Simulation summary

| crystal | space group | functional | remark | result |
|---|---|---|---|---|
| AlLa6SnZn4 | I4/mmm, tetragonal | HSE06 | doubtful: it includes the strain energy of another functional's geometry | formation energy -0.44 eV per atom |
| TiRu4Al3 | P4/mmm | PET-OMat-S (machine-learned potential) | - | formation energy -0.70 eV per atom |
| AlW | Fd-3m, cubic | vdW-DF3-opt1 | - | lowest optical phonon at the zone centre (negative if imaginary) 148.3 cm⁻¹ |
| tetragonal yttrium niobate | - | LDA | doubtful: it includes the strain energy of another functional's geometry | formation energy -3.55 eV per atom |
| NiSiO3 | R-3 | HSE06 | - | lowest optical phonon at the zone centre (negative if imaginary) 202.6 cm⁻¹ |
| Ca2GeI6 | R-3m, rhombohedral | r²SCAN+D3(BJ) | - | lowest optical phonon at the zone centre (negative if imaginary) 13.68 cm⁻¹ |
| InAl2S3 | C2/m | MGGAC | - | hole mass (harmonic mean over directions) 1.520 m_e |
| InS2Y | R3m, rhombohedral | MACE-MPA-0 (machine-learned potential) | - | formation energy -1.40 eV per atom |